MgHg3Te4 (#215), Ni-for-Mg substitution (Ni_Mg)
functional: r2SCAN+rVV10 with HSE06 band edges
number of unpaired spins in charge state +1: 3
number of unpaired spins in charge state 0: 2
number of unpaired spins in charge state -1: 1

B4C (#8), H-for-C substitution (H_C), site 2a at 0.57 0 0.92
functional: r2SCAN with HSE06 band edges
number of unpaired spins in charge state +1: 0.00
number of unpaired spins in charge state 0: 1
number of unpaired spins in charge state -1: 0.00